1. hcp Lu: rVV10 lattice constant a 3.491 Å, lattice constant c 5.441 Å; vs expt.: a = 3.505, c = 5.549 Å (α, hP2, 298 K)